Within HSE06 on r²SCAN geometries, an In atom (bonded to 6 O at 2.14 to 2.43 Å) in a-InGaO (In:Ga = 2:1) (quenched, defect-free, sample ID 3) (remark: such values missed their lab check, which had only other elements; a learned potential made the glass) is found to have a ¹¹⁵In NQCC (C_Q) of 174 MHz.
Within rev-vdW-DF2, the band of the C-C stretch of CH2 bonded to C and N (mixed with the Si-O stretch of OH bonded to Si; one mode per cell) at the reacting site after the step O-H* + SiMe3(NC4H8) → O-SiMe2(NC4H8)* + CH4 on a-SiO2 terminated by OH at an areal density of 4.1 nm⁻² (cell covering 1.5 square nanometres) (remark: such values missed their lab check in r2SCAN+rVV10; one small patch, and a learned potential made the glass; the product may have lower forms) is found to have a vibrational frequency in the harmonic approximation of 910 cm^-1.
Within r2SCAN meta-GGA, polar orthorhombic (Pca21) HfO2 with Y on 6.25% of the cation sites and compensating vacancies on 1.56% of the O sites ((111) film at -3% biaxial strain, one quasi-random Hf30Y2O63 cell, uniform polarization reversal with oxygen crossing the cation planes, through Pbcm) (remark: not checked against measurements) is found to have an activation barrier for ferroelectric switching of 155.0 meV per formula unit, an E_reversed − E_initial (dopants fixed in place) of 11.5 meV per formula unit and a Ps = ΔP/2 along the c axis of 67.9 μC cm⁻².
A C atom (bonded to 3 Si at 1.79 to 1.83 Å; 0.0 Å from the defect's centre; 0.9 Å into the 4H-SiC from the interface at the C face (000-1) of 4H-SiC) at a C dangling bond (backed by three Si) (charge -1; 0.9 Å into the 4H-SiC from the interface at the C face (000-1) of 4H-SiC) in a stack of nitrided SiO2 on the 4H-SiC{0001} faces was studied in r²SCAN ΔSCF on HSE06 geometries (remark: atoms' shifts narrowly missed their lab check; one small model of the interface), where its C 1s XPS chemical shift from the mean binding energy in the defect-free 4H-SiC interior equals -1.74 eV.
A surface Co atom (bonded to H and 9 Co; level with the adsorbate-free surface's top heavy atom; one of 2 alike) beside the adsorbed product of the step B2H6 → H* + B2H5* (B2H6 dissociates at its B-H bond) on bare Co(0001) (coverage 1.19 per nm²) was studied in r²SCAN on r²SCAN+rVV10 geometries (remark: the product may have lower forms), where its Bader charge on Co in the ground state equals 0.06 e, its QTAIM charge of Co in the presence of the core hole, including the hole's charge equals -0.06 e, its spin magnetic moment localised on the cobalt site in the ground state (GS) equals 1.82 μ_B and its m_spin at the Co site (core hole present) equals 0.48 μ_B.
Within harmonic transition-state theory on r²SCAN+rVV10//rev-vdW-DF2, the reaction Co(acac)2* + H* → Co(acac)* + Hacac* on Si-terminated CoSi2(111) precovered with 8.1 H per nm² (1.49 nm² cell, Hacac: acetylacetone (enol), acac: acetylacetonate) (remark: the same calculation in rev-vdW-DF2 missed its lab check on clean surfaces' barriers; the layer has a lower arrangement that the search missed; the barrier may be too high, as the path starts above the reactants' lowest state; DFT didn't follow the whole path; may be too fast, as any rise to the separated fragments isn't counted) is found to have a lg(kf/s⁻¹) at 200 °C, site-normalised, unit coverages of 1.5, a lg(kf/s⁻¹) at 300 °C, site-normalised, unit coverages of 3.8 and a lg(kf/s⁻¹) at 400 °C, site-normalised, unit coverages of 5.4.
A Ga(Al)-N(O) pair in alpha-Al2O3 (R-3c) (q = 0, S = 1/2, approximately C1 symmetry) was studied in DD-PBE0 on HSE06 geometries, where its total net spin on aluminum atoms equals 0.03 electrons, its total net spin on gallium atoms equals 0.00 electrons, its total net spin on nitrogen atoms equals 0.83 electrons and its total net spin on oxygen atoms equals 0.14 electrons.
Within RPBE on rescaled r²SCAN geometries, a freestanding 1.14 nm thick membrane with (001) surface orientation, made of TaP (I41md) (asymmetric slab of 8 atomic layers, ordered Cl adlayer (9 atoms/nm²) on the Ta-terminated top surface, 300 K, transport along the higher-conductivity in-plane <100> direction) (remark: not checked against measurements) is found to have a ballistic conductance per unit width G/W of 6.71 G₀/nm, a specific ballistic conductance Gb/A of 0.453 ×10¹⁵ S/m², a ballistic G/A as a fraction of the bulk value of 8.98 and a σ/σ_bulk (same constant τ) of 7.30.
A Ga atom (bonded to 4 O; 3.37 Å from the defect) at interstitial H (charge -1; as H on metal; nearest metals Ga at 1.5 Å, Ga at 2.8 Å, Ga at 3.0 Å, Ga at 3.3 Å and In at 3.4 Å) in a-InGaO (In:Ga = 1:2) was studied in r2SCAN meta-GGA (remark: such values missed their lab check; a learned potential made the glass; usually not the lowest form at this charge; the sign means little, as η is near 1), where its ⁷¹Ga C_Q equals 15.7 MHz and its ηQ equals 0.92.
Within PBEsol on r²SCAN geometries, tantalum diffusion via vacancies in RuAl (Pm-3m) (initial configuration Ta on Ru site plus V(Ru), ground-state pair has Ta shifted to the Al site) (remark: not checked against measurements; the host rearranges differently round the pair and the lone vacancy) is found to have an impurity–vacancy binding energy (positive if attractive) of 0.73 eV.
Within G0W0@ωB97X-D3(BJ)//ωB97X-D3(BJ), gaseous Zn(NHtBu)2 (name: bis(tert-butylamido)zinc) (remark: not checked against measurements) is found to have an EB of occupied level 8 (numbered from the HOMO, degenerate levels grouped) of 13.0 eV, an EB of occupied level 9 (numbered from the HOMO, degenerate levels grouped) of 13.7 eV, an EB of occupied level 10 (numbered from the HOMO, degenerate levels grouped) of 13.9 eV, an EB of occupied level 11 (numbered from the HOMO, degenerate levels grouped) of 14.0 eV, an EB of occupied level 12 (numbered from the HOMO, degenerate levels grouped) of 14.9 eV and an EB of occupied level 13 (numbered from the HOMO, degenerate levels grouped) of 15.1 eV.
Within r2SCAN meta-GGA, cubic BN (F-43m) with Cd on 3.12% of the B sites (2.7×10²¹ cm⁻³) (periodic array of neutral dopants, at the undoped r2SCAN lattice, no spin-orbit coupling) (remark: not checked against measurements; the valence band edge is ill-defined) is found to have a calculated centroid of the second-lowest minority-spin impurity band in the band gap, measured from the valence band maximum of 0.75 eV, a calculated E_min − E_VBM of the second-lowest minority-spin in-gap impurity band of 0.65 eV, a calculated second-lowest minority-spin in-gap impurity band, top above E_VBM of 0.88 eV, an occupation fraction of the 2nd-lowest minority-spin gap-state band of 51 %, a cadmium fraction of the 2nd-lowest minority-spin impurity band in the gap of 20 % and a fraction of the second-lowest minority-spin in-gap impurity band localized on the neighbors of Cd of 42 %.
Within TASK on r²SCAN geometries, Cl_O-doped rutile-type GeO2 (P42/mnm) at 1.04% O-site occupancy (7.5×10^20 cm^-3) (periodically repeated neutral dopants, lattice constants fixed at the undoped r2SCAN values, no SOC) (remark: not checked against measurements) is found to have a doping-induced valence band edge shift (aligned at the host cores) of -0.015 eV, a spectral weight retained by the valence band edge of 98 %, an atom-projected weight of Cl at the valence band edge EV of 0.7 %, a ΔEC on doping (host-core aligned) of -0.036 eV, a Bloch spectral weight of the CB edge of 98 % and a Cl contribution to the conduction band minimum of 0.8 %.
Tc(Ti) in rutile (TiO2) (charge +3, atom: O with 1 Tc at 1.80 Å and 2 Ti at 2.14 Å, 1.8 Å from the defect) was studied in r2SCAN meta-GGA, where its ground-state Bader charge of O equals -0.97 e and its change in O Bader charge relative to the perfect crystal equals 0.20 e.
Silicon-site vanadium in zinc-blende Si0.5Ge0.5 (an ordered alloy, charge -1, spin 1, about Td symmetry, nucleus: Si with 4 Ge at 2.39 to 2.41 Å, 3.94 Å from the atom with the most spin, mean of 12 alike) was studied in PBEsol on HSE06 geometries, where its spin-up minus spin-down electron count in the atom's Voronoi cell equals 0.004 electrons.
Pd(Zn) in ordered Mg0.25Zn0.75Se (P-43m) (chemically ordered alloy) was studied in r²SCAN with HSE06 band edges, where its maximum stable charge state, q_max equals 1 e and its lowest stable defect charge state equals -1 e.